DFT results

Formula; Space group; System; Theory; Remark; Result
MgHg₂SeTe₂; Cm, #8; -; PET-MAD-S 1.6 (machine-learned potential); -; bulk modulus B 41 GPa
MgZn₃Se₂TeS; Cm, #8; -; DFT-PBEsol; -; "directionally averaged hole effective mass (harmonic mean) 0.282 m_e; Hill shear modulus 23.25 GPa; VRH-averaged elastic modulus E 61.52 GPa; highest Γ-point phonon frequency of the simulation cell 332.3 cm-1; MgZn₃Se₂Te₂–MgZn₃Se₂S₂ mixing energy (Cmm2 endmembers as reference) 14.91 meV atom⁻¹; Hill-averaged Poisson ratio 0.323"
Be₂CdSe₃(010) slab; Fdd2, #43; 11.6 Å film; HSEsol; -; calculated E_gap 3.3 eV
Na2SrCoO4; I-4; (100) surface, 8.5 Å film; DFT (r2SCAN); -; electron affinity 5.0 eV
filled skutterudite SrPt₄Ge₁₂; -; silicon dopant on a germanium site, 4.17% Si; r2SCAN+SOC; -; density of states within about 0.4 eV of the Fermi energy 0.465 states/eV per atom
A15 Mo₃Si; -; -; SOGGA; -; density of states within about 0.4 eV of the Fermi energy 0.480 states/eV per atom
ErSeO₃Cl(010) slab; Pnma, #62; 3.5 Å film; SevenNet-l3i5 (machine-learned potential); -; E_surf 0.4 J/m2
Ga4Se3Te3; Cm; -; DFT-PBEsol; -; Debye characteristic temperature from elastic data 198.7 K
Bi₂O₂Se; I4/mmm, #139; sulfur dopant on a selenium site, 1 in 5; optB88-vdW; doubtful: it includes the strain energy of another functional's geometry; substitution energy -0.2 eV
CdMo₁₁Ir₄; I4₁/amd, #141; far pair; DFT (r2SCAN); -; d_min(Cd–Cd) 5.571 Å
TiVO₄(010) slab; P2₁/m, #11; 3.7 Å film; hybrid DFT (HSE06); -; net spin moment 0.2 μB per atom
La3Ag2Zn; P4/mmm; (110) surface, 7.9 Å film; r2SCAN+SOC; -; WF 3.0 eV
CrBr₂; P4₂/mnm, #136; -; DFT-PBEsol; doubtful: it relaxed to a cell whose proportions differ from the given one's by over 8%; net spin moment 1.3 μB per atom
Mg2MoWN4; C2/m; -; DFT-PBEsol; -; formation enthalpy -1.1 eV atom⁻¹
Co₄Cu₃(112̄0) slab; R3̄m, #166; 4.9 Å film; MEAM (force field); -; E_surf 1.8 J/m2
Ca₃ZnMnO₆; R3̄c, #167; lithium dopant on a zinc site, 1 in 4; r2SCAN+rVV10; not the ground state; "net spin magnetization integrated over the cell 11 Bohr magnetons; largest local magnetic moment (spin contribution) 2.543 Bohr magnetons"